Simulation summary

Q: What does transition-state theory on rev-vdW-DF2//r²SCAN+rVV10 (no better than guessing on published processes) give for the initial uptake of MoCl5 after the inhibitor 3-hexyne (100 Pa; a full layer wherever it stays) on bare Mo(110) versus amorphous Si3N4 with 4.3 NH2 and 4.3 NH per nm² (precursor at 10 Pa) (remark: this method missed its lab check on sticking probabilities; first steps on ideal surfaces, not a film's selectivity; one patch of a glass that a learned potential made; the limits are for a further step that takes 1 s or no time; the slab has a lower form; this approach missed its lab check on selectivity; uptake on Mo(110) is rough; uptake on Si3N4 may be too high)?
A: The lower limit of log10 of the uptake rate on Mo(110) over that on Si3N4 (250 °C) is -3.0, the lower limit of log10 of the uptake rate on Mo(110) over that on Si3N4 (400 °C) is -5.8, the lower limit of log10 of the uptake rate on Mo(110) over that on Si3N4 (550 °C) is -8.1, the upper limit of log10 of the uptake rate on Mo(110) over that on Si3N4 (250 °C) is -0.1, the upper limit of log10 of the uptake rate on Mo(110) over that on Si3N4 (400 °C) is -0.3 and the upper limit of log10 of the uptake rate on Mo(110) over that on Si3N4 (550 °C) is -0.1.